When antifluorite Mg2Sn [Fm-3m] is calculated with AM05, the longitudinal speed of sound in a polycrystal is 4.682 km/s, the transverse speed of sound in a polycrystal is 2.729 km/s and the elastic Debye temperature is 304.8 K. As measured, Mg2Sn (Fm-3m) has a Debye temperature of 240 K.